{"formula": "orthorhombic Cu₂SnTe₃(010) on a TiSi₂(010) [Fddd] substrate", "xc": "r²SCAN+rVV10", "ideal work of separation [J m⁻²]": 1.54, "shortest nearest-neighbor distance across the interface [Å]": 2.25, "junction contact potential [eV]": 0.0616}
{"formula": "Pbca PdSe2(001) on C2/m Ga2O3(100)", "xc": "r²SCAN+rVV10 with HSE06 band edges", "valence band offset of the film with respect to the substrate [eV]": 2.68}